DFT results

According to rev-vdW-DF2, CCO* on Cu(111) has a shortest C–Cu bond length between adsorbate and surface of 1.95 Å, a d_C–C of the adsorbed species of 1.32 Å and an internal C-O bond length of the adsorbate of 1.17 Å.